tetragonal HfTiNbSn in P4mm (under biaxial strain of +1.6% in the (001) plane, other dimensions fixed) was studied in DFT (r2SCAN), where its average nearest-neighbor distance equals 2.939 Å, its shortest center-to-vertex distance in the Sn coordination polyhedron equals 2.981 Å and its first-shell Sn bond distance (max.) equals 3.571 Å.
Within DFT (r2SCAN), rhombohedral Ta₃Nb₄Co₆ in R3̄m (under biaxial strain of +1.5% in the (0001) plane, other dimensions fixed) is found to have a DOS near EF (about ±0.4 eV) of 1.000 states/eV per atom, a strain energy Es of 9.555 meV per atom and an average in-plane normal stress (+ tensile, − compressive) of 7.422 GPa.
monoclinic SnSeS in P2/m was studied in DFT (PBEsol), where its DOS near EF (about ±0.2 eV) equals 0.124 states/eV per atom.
Within DFT (PBEsol), rhombohedral CoAgAl₆ in R3̄ is found to have a density of 3.722 g/cm³, an average nearest-neighbor distance of 2.306 Å, a unit-cell edge length a of 5.076 Å, a unit-cell parameter c of 19.71 Å and an average distance from the Al site to its first coordination shell of 2.273 Å.
orthorhombic FeIr₃Ni₂ in Cmmm (using the FeCo₃Ni₂ cell parameters) was studied in SevenNet-0 (machine-learned potential), where its bulk modulus equals 548 GPa.
L12 Au₃Cu ((110)-plane biaxial strain: -1%) was studied in DFT (r2SCAN) (remark: doubtful), where its DOS near EF (about ±0.2 eV) equals 0.308 states/eV per atom and its average vF equals 9.001 10⁵ m/s.
CI2Se4 in Pna21 (at 2 GPa) was studied in r2SCAN+rVV10, where its electron effective mass equals 0.40 mₑ.
Within revPBE0, rhombohedral Tl₃SeO₃F₃ in R3 (using the Tl₃TeO₃F₃ cell parameters) is found to have a calculated band gap Eg of 3.87 eV.